First-principles data

| Compound | Space group | System | Theory | Remark | Result |
|---|---|---|---|---|---|
| gaseous P(CF3)3 | - | name: tris(trifluoromethyl)phosphine | B2GP-PLYP-D3(BJ)//ωB97X-D3(BJ) | not checked against measurements | adiabatic IE 10.68 eV; electron affinity (adiabatic) 0.68 eV; vertical photodetachment energy of the anion 2.91 eV |
| clean α-Al2O3(0001) | - | surface Al atom (bonded to 3 O, and to N of the adsorbate; 0.3 Å above the adsorbate-free surface's top heavy atom; one of 2 alike) beside intact adsorbed SiMe2(NMe2)2, θ = 0.73 nm⁻² | r2SCAN on r2SCAN+rVV10 geometries | at best metastable, as a reacted form is lower | ground-state Bader charge of Al 2.47 e; QTAIM charge of Al in the presence of the core hole, including the hole's charge 2.92 e; range of initial-state Al 2p3/2 core-level shifts among like atoms (max − min) 0.05 eV |
| amorphous 2:1:1 indium-gallium-zinc oxide | - | In atom (bonded to 5 O; to 6 O without the defect; 2.55 Å from the defect) at interstitial H (charge -1; as a hydroxyl; nearest metals In at 2.6 Å, In at 2.6 Å, Ga at 2.6 Å, In at 3.0 Å and In at 3.1 Å) | r2SCAN | such values missed their lab check, which had only other elements; a learned potential made the glass; it may ionize in a larger cell; metals trap two of the electrons, and in HSE06 such forms are almost never as stable as charge +1; includes a lasting rearrangement of the glass | ¹¹⁵In C_Q -196 MHz; ηQ 0.87 |
| Co/Si-terminated CoSi(100) with adsorbed SiCl3I | - | - | RPBE//rev-vdW-DF2 | the same calculation in rev-vdW-DF2 missed its lab check | adsorption energy, with more negative values meaning stronger binding 0.12 eV; formation energy relative to HCl(g), SiH4(g), HI(g) and H2(g) -2.50 eV |
| amorphous InGaZnO4 (cooled at 3 K/ps) | - | O atom (bonded to 1 In, 1 Ga and 1 Zn; 3.01 Å from the defect) at interstitial H (charge -1; as H on metal; nearest metals In at 1.7 Å, Zn at 2.5 Å, Ga at 2.7 Å, Ga at 2.7 Å and Ga at 3.6 Å) | r2SCAN | such values missed their lab check; a learned potential made the glass; usually not the lowest form at this charge; includes a lasting rearrangement of the glass | ¹⁷O QCC (C_Q) 3.65 MHz; ηQ 0.89 |
| ordered Hf0.5Zr0.5O2 | No. 7 | copper atom occupying a hafnium lattice site (CuHf), polar orthorhombic phase, Hf and Zr in alternate (001) planes, charge +2, spin 3/2, about C1 symmetry, nucleus: Cu with 4 O at 1.80 to 1.87 Å, part of the defect, 2.78 Å from the atom with the most spin | PBEsol on HSE06 geometries | not checked against measurements; a lower, rearranged state exists | nuclear quadrupole coupling constant e²qQ/h of ⁶³Cu 69.6 MHz |
| 4H-carborundum | - | interstitial nickel diffusion, path: the lowest for long-range travel within one plane, charge 0 | PBEsol | not checked against measurements | diffusion energy barrier 1.82 eV; ΔVm (> 0 if the migration barrier rises under compression) 4.7 Å³; slope of migration energy vs. tensile biaxial strain in the (001) plane -46 meV/%; (∂Em/∂ε)_min over orientations, uniaxial stress along [100], tension positive -65 meV/%; max. dE_m/dε over orientations (uniaxial stress ∥ [100], tensile ε > 0) 6 meV/% |
| one added water molecule (whole or as two hydroxyls) in amorphous In-Ga oxide (In:Ga = 3:1) | - | at a site beside a void where it rests at charge 0 as two hydroxyls, with O bonded to Ga at 2.17 Å, In at 2.21 Å, In at 2.29 Å, and O bonded to In at 2.16 Å, In at 2.19 Å, In at 2.35 Å | r2SCAN | a learned potential made the glass; not checked against measurements, and a related check on crystals missed; one site in one model | ΔE(molecule → 2 OH) -1.76 eV |
| CH4* → CH3* + H* on Ru(0001) precovered with 13.8 CH/nm² | - | cell cross-section 1.02 nm^2 | optB88-vdW//rev-vdW-DF2 | the same calculation in rev-vdW-DF2 missed its lab check on clean surfaces' barriers | ETS − EIS, with the adsorbed reactant as initial state 2.00 eV; reverse activation barrier from the separately adsorbed products 0.22 eV; transition-state energy referenced to the vapour-phase reactant 1.81 eV; ΔEa,app (covered − clean), with gas-phase reference states 1.22 eV |
| splitting of chemisorbed CH2CNCH2 into adsorbed CH2CNCH and a hydrogen adatom on Al-terminated RuAl(100) | - | - | harmonic transition-state theory on rev-vdW-DF2 | this method missed its lab check on barriers; the barrier may be too low, as DFT didn't follow the whole path | log10 of the rate constant of the forward reaction in s⁻¹ at 200 °C -3.6; log10 of the rate constant of the forward reaction in s⁻¹ at 300 °C -0.6; log10 of the rate constant of the forward reaction in s⁻¹ at 400 °C 1.5; log₁₀(k_−1/s⁻¹), reverse step, per site with θ = 1 for each reacting adsorbate, T = 300 °C 6.2 |
| the gas-phase dissociation ScCl2(NCO) → ScCl2 + NCO | - | - | CCSD(T)//ωB97X-D3(BJ) | not checked against measurements | energy required to break the bond at T = 0 K 5.61 eV |
| PbBa | No. 63 | r²SCAN geometry, c < a < b setting | r2SCAN | - | vF (Fermi-surface average) 5.67 ×10⁵ m/s |
| O dopant on the N sublattice at the (10-10)-plane 180° domain wall in wurtzite AlN | - | zigzag IDB* held planar during migration, -2% biaxial strain normal to the polar axis, one defect in charge state +1 per 92 Å² of boundary | PBEsol on r2SCAN+rVV10 geometries | not checked against measurements; uncorrected for its images' field, which can attract the wall | activation energy of the single wall step that crosses the defect, taken in the easier direction 3.320 eV; Eb (wall step through the defect, harder direction) 3.558 eV; Ea for domain-wall motion past the defect (overall, easy direction) 3.711 eV; overall barrier to wall passage through the defect, higher-barrier direction 3.750 eV |
| β-trisilicon tetranitride | - | silicon-vacancy pair (SiN–VN), N sites: CN = 3 to Si, d_avg = 1.74 Å, and CN = 3 to Si, d_avg = 1.74 Å, M = 0 μB (q = -2), 1 μB (q = -3) | DD-r2SCAN | - | triple acceptor level (2-/3-) above Ev 6.07 eV; triple acceptor level (2-/3-) below Ec 0.88 eV |
| solid In(C13H20N2O2)Cl (C13H20N2O2 has SMILES CC([O-])=CC(C)=NCCCN=C(C)C=C(C)[O-]) | - | P-1 molecular crystal with 4 formula units in the primitive unit cell | r2SCAN+rVV10//rev-vdW-DF2 | the same calculation in rev-vdW-DF2 missed its lab check on differences between like compounds | ΔE_sub (static, no vibrations) 160.4 kJ/mol; subl. enthalpy (298 K, ΔE_static − 2RT approximation) 155.5 kJ/mol |
| aqueous [ReOF5(H2O)] | - | pentagonal bipyramidal, singlet | B3LYP-D4/C-PCM with no outer waters | - | smallest bond length between Re and F 1.894 angstrom; length of the longest rhenium–fluorine bond 1.915 angstrom; Re–O(oxido) bond length 1.676 angstrom; bond length R(Re–OH₂) 2.170 angstrom |